Calculated properties

Q: What does r²SCAN+rVV10 give for La₂Pt₃Pb₂Bi₂ intermetallic [P3m1]?
A: The average volume per atom is 26.8 Å³ per atom.

Task: estimate the r²SCAN result for Ti3Ru4As [P4/mmm].
Answer: average volume per atom 14.1 Å³ per atom

Q: What does r²SCAN give for barium tantalum oxide (BaTa₂O₆) [P4/mmm]?
A: The average volume per atom is 14.1 Å³ per atom.

Task: estimate the GGA-PBE result for potassium vanadium telluride (KVTe₂) [P2₁/m].
Answer: average volume per atom 29.6 Å³ per atom